formula  space group  functional  E_f [eV atom⁻¹]
LiCdVO4  Cmcm, no. 63  r2SCAN+U  -2.2
PtTl  P63/mmc, no. 194  r2SCAN+rVV10  -0.2